r2SCAN predicts that the (111) surface of FeCo (Fd-3m) has a specific surface energy of 2.65 J/m^2.
r2SCAN predicts that the (331) surface of C15 CaNi2 (Fd-3m) (remark: perhaps lowered by a distortion) has a specific surface energy of 1.23 J/m^2.
r2SCAN predicts that the (101̄) NbPd₂Te₃ surface (P2₁/m, no. 11) has a specific surface energy of 0.07 J/m^2.
r2SCAN predicts that the (0001) surface of Ba3Ti3O6(BO3)2 (P-62m) has a specific surface energy of 0.75 J/m^2.
r2SCAN predicts that the (100) surface of SnW2O8 (P2/c) has a specific surface energy of 0.45 J/m^2.
r2SCAN gives the (120) orthorhombic CaVO₃ surface a specific surface energy of 0.95 J/m^2.
r2SCAN gives the (0001) CaGa₂O(BO₃)₂ surface (R32, no. 155) a specific surface energy of 0.94 J/m^2.
r2SCAN+U+rVV10 predicts that the (100) surface of alpha-MnS (Fm-3m) has a specific surface energy of 0.63 J/m^2.
r2SCAN gives the (112) TiPdGe surface (Pnma, no. 62) a specific surface energy of 1.76 J/m^2.
r2SCAN predicts that the (113) TaPt₆Al surface (P4/mmm, no. 123) has a specific surface energy of 2.02 J/m^2.
r2SCAN+U gives the (100) CuNbO₃F surface (P1̄, no. 2) a specific surface energy of 0.66 J/m^2.
r2SCAN predicts that the (101) LiNiSbO₄ surface (Imma, no. 74) has a specific surface energy of 1.08 J/m^2.
r2SCAN+rVV10 gives the (110) Na₃NbO₄ surface (C2/m, no. 12) a specific surface energy of 0.94 J/m^2.
r2SCAN+rVV10 predicts that the (110) surface of Ba2Rh2In (C2/c) has a specific surface energy of 0.81 J/m^2.
r2SCAN predicts that the (101̄) Ca₂TiRuO₆ surface (P2₁/c, no. 14) has a specific surface energy of 1.36 J/m^2.
r2SCAN gives the (001) HfTa₄Mo₅ surface (P4/mmm, no. 123) a specific surface energy of 2.60 J/m^2.
r2SCAN predicts that the (114) B₁₆SbAs₈P₇ surface (I4̄, no. 82) has a specific surface energy of 1.70 J/m^2.
r2SCAN predicts that the (130) W₂Mo₃Si₃ surface (Ibam, no. 72) has a specific surface energy of 2.71 J/m^2.
r2SCAN+rVV10 predicts that the (331̄) Ag₂SnSe₃ surface (Cc, no. 9) (remark: may be polar) has a specific surface energy of 0.49 J/m^2.
r2SCAN predicts that the (302) Zr₅Si₄ surface (P4₁2₁2, no. 92) has a specific surface energy of 2.03 J/m^2.
PBEsol predicts that the (221) surface of Ti3Cu2O (P4132) has a specific surface energy of 2.10 J/m^2.
r2SCAN+rVV10 gives the (210) Sc₃SnB surface (Pm3̄m, no. 221) a specific surface energy of 1.95 J/m^2.
r2SCAN gives the (101) Cu₂ZnGeTe₃S surface (P1, no. 1) a specific surface energy of 0.36 J/m^2.
r2SCAN predicts that the (010) Ba₁₅SnO₄F₂₄ surface (Cm, no. 8) has a specific surface energy of 0.42 J/m^2.
r2SCAN+rVV10 predicts that the (110) Cd₄Se₃S surface (Pmn2₁, no. 31) has a specific surface energy of 0.45 J/m^2.
r2SCAN+rVV10 predicts that the (210) As₄Se₃ surface (Pnma, no. 62) has a specific surface energy of 0.18 J/m^2.
r2SCAN predicts that the (115) PaZrCo surface (Fddd, no. 70) (spin polarization neglected) has a specific surface energy of 1.76 J/m^2.
r2SCAN+rVV10 gives the (010) surface of Ag2CdSiS4 (Pmn21) a specific surface energy of 0.35 J/m^2.
r2SCAN gives the (001) Na₂Zn₃ surface (Immm, no. 71) a specific surface energy of 0.33 J/m^2.
r2SCAN predicts that the (001) Tl₄Mg₃F₁₀ surface (I4/mmm, no. 139) has a specific surface energy of 0.11 J/m^2.
r2SCAN+rVV10 gives the (10-12) surface of Ti3NiZn2 (P-3m1) a specific surface energy of 2.03 J/m^2.
r2SCAN gives the (211) surface of Zn2GeSiP4 (I-4) a specific surface energy of 1.02 J/m^2.